Relaxed structures from a DFT study of Si on Hf's site in a stack of monoclinic HfO2(010) between Mo(110) electrodes with 5.6 more O per nm²

They can include metastable forms and reference structures, such as a clean host or a free molecule. Learned potentials proposed many of the starting structures, and made any amorphous part.

A periodic cell (Hf55Mo75O124Si), relaxed in HSE06:
255
Lattice="10.59 0 0 -1.6816 10.0883 0 -0.1836 -0.7258 30.254" pbc="T T T"
Mo 7.865 5.674 0.034
Mo 7.595 0.516 0.114
Mo 4.974 2.509 0.074
Mo 7.643 3.102 0.106
Mo -0.171 3.852 0.148
Mo -0.057 6.493 0.093
Mo 8.111 8.346 0.083
Mo 0.187 9.144 0.137
Mo 6.18 1.398 2.149
Mo 3.758 3.45 2.14
Mo 4.006 6.13 2.13
Mo 4.226 8.802 2.119
Mo 6.996 9.506 2.149
Mo 0.782 0.057 2.161
Mo 3.486 0.731 2.175
Mo 8.967 2.102 2.247
Mo 1.023 2.725 2.19
Mo 9.144 4.786 2.244
Mo 1.305 5.464 2.231
Mo 6.665 6.793 2.23
Mo -1.168 7.425 2.228
Mo 1.531 8.11 2.213
Mo 6.463 4.111 2.252
Mo 7.417 0.415 4.389
Mo 10.107 1.076 4.395
Mo 2.256 1.758 4.385
Mo 4.954 2.425 4.369
Mo 7.668 3.11 4.379
Mo -0.195 3.767 4.43
Mo 2.518 4.47 4.384
Mo 5.196 5.106 4.402
Mo 7.935 5.782 4.43
Mo 0.051 6.448 4.432
Mo 2.784 7.153 4.401
Mo 5.486 7.8 4.386
Mo 8.204 8.481 4.429
Mo 0.307 9.137 4.416
Mo 3.033 9.815 4.356
Mo 6.214 1.385 6.501
Mo 1.069 2.76 6.532
Mo 0.776 0.036 6.649
Mo 3.513 0.748 6.58
Mo 8.921 2.066 6.606
Mo 3.74 3.436 6.636
Mo 6.414 4.09 6.558
Mo 9.178 4.776 6.624
Mo 1.287 5.452 6.644
Mo 6.679 6.776 6.604
Mo 1.531 8.136 6.613
Mo 4.251 8.822 6.61
Mo 6.963 9.443 6.621
Mo 3.979 6.127 6.651
Mo -1.19 7.425 6.669
Mo 3.072 9.838 8.614
Mo 10.18 1.294 8.658
Mo 5.041 2.365 8.701
Mo 7.582 2.931 8.692
Mo 7.87 5.621 8.715
Mo 0.268 9.192 8.697
Mo 7.423 0.398 8.817
Mo 2.25 1.737 8.758
Mo -0.203 3.895 8.833
Mo 2.43 4.294 8.792
Mo 5.285 5.099 8.817
Mo 5.474 7.754 8.837
Mo 0.08 6.551 8.923
Mo 2.702 7.229 8.866
Mo 7.996 8.419 8.888
O 9.314 0.065 9.952
O 3.556 5.446 10.024
O 9.422 5.418 10.173
O -0.895 8.125 10.15
O -0.266 2.507 10.515
O 2.374 2.892 10.521
O 4.07 7.894 10.498
O 2.135 0.232 10.591
O 6.526 5.232 10.582
O 1.375 7.092 10.618
O 6.808 7.834 10.57
O 4.984 2.767 10.666
O 7.742 2.911 10.695
O 7.021 0.336 10.917
Hf 8.787 1.378 11.517
Hf 3.629 1.455 11.467
Hf 8.022 6.368 11.519
Hf 2.918 6.416 11.714
Hf 0.942 3.41 11.938
Hf 0.293 8.655 11.862
Hf 6.314 3.584 11.978
Hf 5.465 8.713 11.963
O 2.043 9.688 12.475
O 2.573 4.663 12.609
O 7.178 9.748 12.688
O 7.934 4.765 12.758
O -1.194 7.325 12.844
O -0.431 2.215 13.038
O 2.231 2.17 13.018
O 4.874 2.253 13.088
O 6.746 7.27 13.117
O 4.11 7.351 13.07
O 7.531 2.273 13.192
O 1.47 7.325 13.151
O 0.021 4.703 13.316
O 5.259 4.787 13.315
O -0.679 9.718 13.366
O 4.585 9.751 13.546
Hf 8.951 3.642 14.139
Hf 3.65 3.652 14.098
Hf 8.166 8.647 14.054
Hf 2.852 8.744 14.147
Hf 0.963 1.333 14.542
Hf 0.137 6.402 14.515
Hf 6.239 1.393 14.611
Hf 5.448 6.398 14.572
O 9.847 0.28 15.221
O 4.487 0.358 15.246
O 3.686 5.373 15.219
O 9.016 5.339 15.27
O 2.356 2.767 15.543
O -1.062 7.772 15.619
O 1.579 7.828 15.634
O 6.895 7.773 15.627
O -0.255 2.735 15.661
O 7.682 2.732 15.744
O 5.021 2.809 15.65
O 4.236 7.792 15.676
O 1.855 0.318 16.042
O 1.048 5.373 15.993
O 7.173 0.318 16.11
O 6.331 5.325 16.068
Hf 8.949 1.317 16.682
Hf 3.557 1.443 16.717
Hf 2.775 6.426 16.711
Hf 8.068 6.357 16.746
Hf 5.543 8.635 17.112
Hf 0.195 8.676 17.125
Hf 6.237 3.593 17.248
Hf 0.967 3.674 17.161
O 8.923 -0.366 17.829
O 3.607 -0.304 17.843
O 2.7 4.728 17.831
O 8.002 4.575 17.871
O 4.709 2.413 18.098
O -0.543 2.286 18.206
O 2.137 2.286 18.23
O -1.234 7.307 18.174
O 4.041 7.373 18.19
O 1.417 7.331 18.273
O 6.727 7.285 18.283
O 0.966 -0.337 18.619
O 6.358 -0.401 18.689
O 7.188 2.079 18.746
O 0.081 4.724 18.652
O 5.383 4.783 18.652
Hf 3.69 3.712 19.342
Hf 2.84 8.719 19.287
Hf 8.175 8.719 19.323
Hf 8.944 3.682 19.419
Si 6.427 0.903 19.681
Hf 0.996 1.394 19.74
Hf 0.152 6.458 19.756
Hf 5.432 6.486 19.775
O 4.856 0.567 20.274
O 3.675 5.511 20.397
O 9.004 5.47 20.423
O 9.918 0.353 20.47
O 2.406 2.812 20.779
O 1.611 7.894 20.776
O 6.879 7.906 20.799
O -0.166 2.801 20.858
O -1.031 7.873 20.873
O 4.231 7.921 20.892
O 7.266 0.472 21.042
O 4.954 3.011 20.966
O 7.891 3.026 21.035
O 2.096 0.358 21.115
O 1.076 5.448 21.248
O 6.363 5.481 21.254
Hf 3.732 1.518 21.858
Hf 8.98 1.516 21.909
Hf 2.806 6.516 21.93
Hf 8.093 6.512 21.933
Hf 1.092 3.699 22.344
Hf 6.362 3.696 22.298
Hf 0.265 8.784 22.324
Hf 5.517 8.771 22.346
O 3.694 -0.255 22.99
O 8.887 -0.232 23.023
O 2.798 4.78 23.02
O 8.063 4.849 23.082
O -0.323 2.342 23.391
O 2.33 2.322 23.45
O 4.958 2.302 23.41
O -1.21 7.42 23.41
O 1.435 7.406 23.432
O 4.085 7.405 23.431
O 6.71 7.417 23.441
O 7.605 2.323 23.472
O 1.023 -0.23 23.801
O 6.266 -0.239 23.789
O 0.161 4.781 23.811
O 5.438 4.767 23.832
Hf 3.732 3.715 24.48
Hf 9.008 3.751 24.478
Hf 2.886 8.823 24.523
Hf 8.186 8.82 24.468
Hf 6.3 1.493 24.929
Hf 0.178 6.481 24.926
Hf 5.472 6.471 24.945
Hf 1.058 1.445 24.997
O 9.058 5.46 25.632
O 9.99 0.364 25.695
O 3.761 5.39 25.652
O 4.639 0.391 25.753
O 7.704 2.91 25.931
O 1.627 7.833 25.93
O 6.962 7.906 25.927
O -0.243 2.841 26.018
O 2.408 2.891 25.991
O 5.098 2.854 26.039
O -0.995 7.897 26.115
O 4.28 7.799 26.195
O 7.33 0.364 26.274
O 6.432 5.51 26.427
O 2.115 0.385 26.48
O 1.063 5.443 26.452
Hf 8.897 1.546 27.063
Hf 2.807 6.389 27.137
Hf 8.172 6.544 27.146
Hf 3.695 1.704 27.168
Hf 5.697 8.787 27.394
Hf 6.432 3.777 27.545
Hf 0.333 8.681 27.456
Hf 0.876 3.656 27.619
O 8.067 4.884 28.272
O 8.703 -0.064 28.414
O 7.422 2.235 28.351
O -0.438 2.23 28.535
O 2.175 2.378 28.529
O 4.743 3.072 28.536
O 6.808 7.42 28.512
O 2.015 7.813 28.471
O 2.174 4.961 28.558
O -0.866 7.24 28.694
O 3.918 0.508 28.887
O 4.233 6.073 28.88
O 1.131 -0.252 28.954
O 4.521 8.809 29.072
Mo 9.935 0.417 30.077
Mo 2.157 1.033 30.205
Mo 2.171 3.679 30.242
Mo 5.025 4.498 30.195
Mo 2.483 6.373 30.17
Mo 5.413 7.089 30.195
Mo 2.672 9.015 30.208
